Calculations on V9Ni2Si (space group P-3c1) with r2SCAN meta-GGA yield a formation energy of -0.28 eV per atom.
With r2SCAN+rVV10, we obtain for HfGeF8 (space group Cccm) a formation energy of -3.33 eV per atom.
With r2SCAN+U+rVV10, we obtain for CrSn₂O₆ (space group P4₂/mnm, no. 136) a formation energy of -1.96 eV per atom.
Calculations on LiSr3RuO6 (space group R-3c) with r2SCAN meta-GGA yield a formation energy of -2.46 eV per atom.
With r2SCAN meta-GGA, we obtain for Cu3Si3B2 (space group P1) a formation energy of 0.05 eV per atom.
With r2SCAN+rVV10, we obtain for V₂MoO₈ (space group P1̄, no. 2) a formation energy of -2.32 eV per atom.
With r2SCAN+rVV10, we obtain for Pd5As3 (space group P21/m) a formation energy of -0.34 eV per atom.
With r2SCAN meta-GGA, we obtain for Lu₂Fe₉Ga (space group P6̄m2, no. 187) a formation energy of -0.06 eV per atom.